DFT results

| Formula | Space group | Theory | Remark | Result |
|---|---|---|---|---|
| Li2Bi | Cmcm | r²SCAN+rVV10 | - | hyperbolic window width ΔE 2.07 eV; C* value in CIELAB colour space 11; lightness L* 73; a* (CIE 1976 L*a*b*) 2; b* (yellowness/blueness) 10; lowest principal plasma energy 0.91 eV |
| TmNi₂In | Fm3̄m | r2SCAN | 4f moments left out | magnetization M 0.0 Bohr magnetons per atom |
| GaGe₃As | R3̄m | r²SCAN+D4 | - | magnetization M 0.0 Bohr magnetons per atom |
| ScInF6 | R-3 | r2SCAN | - | ε_∞ 2.16; lowest optical phonon frequency ω_opt(Γ) 86 1/cm; maximum zone-center phonon frequency with LO-TO splitting 641 1/cm |